DFT results

HfO2(-111) (monoclinic, hydroxylated, terminal OH 2.3/nm², bridging OH 2.3/nm²), band of the skeletal bend at C bonded to C and three F (mixed with the antisymmetric C-F stretch of CF bonded to C and two F; skeletal bend at C bonded to C and two O; the 2nd highest in wavenumber of 4 such; one mode per cell) at the reacting site after the step OH* + CF3COOH → O2CCF3* + H2O, 1.3 nm² surface cell | rev-vdW-DF2 (remark: not checked against measurements; the product may have lower forms) | infrared intensity (per cell, field normal to the surface) 0.5 km/mol
clean Si(001)-2×1, band of the twist of SiH2 bonded to C and Si (mixed with the antisymmetric Si-C stretch of C bonded to four Si; one mode per cell) at the reacting site after the step Si2H6(g) → Si2H5* + H* (at the two atoms of one dimer (bare Si and bare C)), 2.4 nm² cell | DFT (PBEsol) (remark: not checked against measurements; the product may have lower forms) | infrared intensity (per cell, field normal to the surface) 0.2 km/mol
hydroxyl-covered (0001) face of alpha-Al2O3 with 15.3 bridged OH groups/nm², band of the antisymmetric Ru-C stretch of CH bonded to two C and Ru (2 modes per cell) at the reacting site after the step O-H* + RuCp2 → O-Ru(C5H5)* + CpH, 1.4 nm² surface cell | r²SCAN+rVV10 (remark: not checked against measurements; the product may have lower forms; less sure, as it couples to atoms that were held) | infrared intensity (per cell, field normal to the surface) 0.1 km/mol
Cu(111) with no preadsorbed species, band of the symmetric C-H stretch of CH3 bonded to Si (3 modes per cell) at the reacting site after the step SiMe3(NMe2) → SiMe3* + NMe2*, 0.9 nm² surface cell | DFT (PBEsol) (remark: not checked against measurements; the product may have lower forms) | infrared intensity (per cell, field normal to the surface) 6.9 km/mol
α-cristobalite SiO2(101) surface with 4.9 single silanol groups per nm², band of the scissor of OH2 bonded to Y (one mode per cell) at the reacting site before the step Y-O-H* + HfCl4 → Y-O-HfCl3* + HCl (earlier: YCp3 binds at O-H and loses Cp as CpH, then H2O replaces the grafted group's Cp with OH, releasing CpH (twice)), 1.6 nm² surface cell | DFT (PBEsol) (remark: not checked against measurements; one OH had gained or lost an atom beforehand, which the equation doesn't show) | infrared intensity (per cell, field normal to the surface) 21 km/mol
β-Si3N4(0001) (NH2: 6.0 nm⁻², NH: 6.0 nm⁻²), band of the umbrella of CH3 bonded to O (2 modes per cell) at the reacting site after the step N-H* + Si(nPr)(OMe)3 → N-Si(nPr)(OMe)2* + MeOH, 1.5 nm² surface cell | DFT (PBEsol) (remark: not checked against measurements; the product may have lower forms) | infrared intensity (per cell, field normal to the surface) 5.1 km/mol
(-111) facet of monoclinic ZrO2 hydroxylated to 4.5 bridging OH sites per nm², band of the Hf-O stretch of O bonded to Hf and Zr (one mode per cell) at the reacting site before the step O-HfCl3* + H2O → O-HfCl2(OH)* + HCl (earlier: HfCl4 binds at O-H and loses Cl as HCl), 1.3 nm² surface cell | rev-vdW-DF2 (remark: not checked against measurements) | infrared intensity (per cell, field normal to the surface) 16 km/mol
p(2×2)-O on Ru(0001) at a quarter monolayer in hcp hollows, band of the C-H stretch of CH bonded to two C and Pt (the lower in wavenumber of 2 such; one mode per cell) at the reacting site after the step Pt(MeCp)Me3 → Pt(MeCp)Me2* + Me*, 1.0 nm² surface cell | rev-vdW-DF2 (remark: not checked against measurements; the product may have lower forms) | infrared intensity (per cell, field normal to the surface) 0.2 km/mol
a-InGaZnO4 terminated by OH at an areal density of 6.9 nm⁻², band of the Sn-O stretch of O bonded to Ga, In and Sn (mixed with the In-O stretch of O bonded to Ga, In and Sn; Ga-O stretch of O bonded to Ga, In and Sn; one mode per cell) at the reacting site after the step O-SnMe3* + H2O → O-SnMe2(OH)* + CH4 (earlier: SnMe4 binds at O-H and loses Me as CH4), 1.2 nm² surface cell | DFT (PBEsol) (remark: not checked against measurements; one small patch, and a learned potential made the glass; another conformer than in r2SCAN+rVV10; the product may have lower forms) | infrared intensity (per cell, field normal to the surface) 3.5 km/mol
Mo(110) with no preadsorbed species, band of the bend of OH bonded to three Mo (the lower in wavenumber of 2 such; one mode per cell) at the reacting site after the step H2O → OH* + H* (H2O dissociates at a bond to H), 1.1 nm² surface cell | rev-vdW-DF2 (remark: not checked against measurements; the product may have lower forms) | infrared intensity (per cell, field normal to the surface) 0.6 km/mol
AlN(10-10) with 1 ML NH2 atop surface Al and 1 ML H atop surface N (one per site), band of the bend of NH bonded to three Al (the 2nd highest in wavenumber of 4 such; one mode per cell) at the reacting site before the step N-H* + N-Hf(NH2)3* → (N)2Hf(NH2)2* + NH3 (earlier: HfCl4 binds at N-H and loses Cl as HCl, then NH3 replaces the grafted group's Cl with NH2, releasing HCl (three times)), 0.9 nm² surface cell | DFT (PBEsol) (remark: not checked against measurements; another conformer than in r2SCAN+rVV10) | infrared intensity (per cell, field normal to the surface) 0.0 km/mol
GaN(10-10) with 1 ML NH2 atop surface Ga and 1 ML H atop surface N (one per site), band of the N-H stretch of weakly hydrogen-bonded NH bonded to Ga and Si (one mode per cell) at the reacting site after the step N-H* + SiMe3(NMe2) → N-SiMe3* + HNMe2, 1.0 nm² surface cell | rev-vdW-DF2 (remark: not checked against measurements; the product may have lower forms) | infrared intensity (per cell, field normal to the surface) 1.5 km/mol
Ir(111) with no preadsorbed species, band of the twist of CH2 bonded to two C (mixed with the bend of CH bonded to two C and Ru; wag of CH2 bonded to C and Ir; the lower in wavenumber of 2 such; one mode per cell) at the reacting site after the step Ru(EtCp)2 → C14H17Ru* + H* (Ru(EtCp)2 dissociates at a C-H bond of an ethyl's CH3), 1.0 nm² surface cell | r²SCAN+rVV10 (remark: not checked against measurements; the product may have lower forms) | infrared intensity (per cell, field normal to the surface) 0.2 km/mol
hydroxylated hexagonal La2O3(0001), with 10.0 OH per nm², band of the O-H stretch of weakly hydrogen-bonded OH bonded to Hf and two La (one mode per cell) at the reacting site after the step O-H* + HfCl4 → O-HfCl3* + HCl, 1.2 nm² cell | DFT (PBEsol) (remark: not checked against measurements; one of several forms of this termination; the product may have lower forms; rough, from few k-points) | infrared intensity (per cell, summed over both in-plane directions) 16 km/mol
bare p(2x2) Ge(100) slab with buckled Ge–Ge dimers, band of the symmetric C-H stretch of CH2 bonded to C and N (the lower in wavenumber of 2 such; one mode per cell) at the reacting site after the step Hf(NEtMe)4 → Hf(NEtMe)3* + NEtMe*, 1.3 nm² surface cell | rev-vdW-DF2 (remark: not checked against measurements; the product may have lower forms) | infrared intensity (per cell, field normal to the surface) 20 km/mol
TiN(111) terminated by a full monolayer of NH on the next-layer N sites, band of the symmetric Mo-O stretch of O bonded to Mo (one mode per cell) at the reacting site after the step N-H* + MoO2Cl2 → N-MoO2Cl* + HCl, 0.9 nm² surface cell | r²SCAN+rVV10 (remark: not checked against measurements; an idealized termination; the product may have lower forms) | infrared intensity (per cell, field normal to the surface) 23 km/mol